Computed values

4H-SiC (P63mc), N on C's site next to interstitial H, on the quasi-cubic site of C, net spin 1 μB at charge +1 and 0 μB at charge 0 | DD-r2SCAN + one-dimensional multiphonon theory with HSE06 coupling (remark: one charge is never the lowest (negative U); such values missed their lab check badly, and real capture can be far faster) | direct multiphonon-emission cross section for valence-band hole capture at room temperature, q = 0 5.9e-15 cm²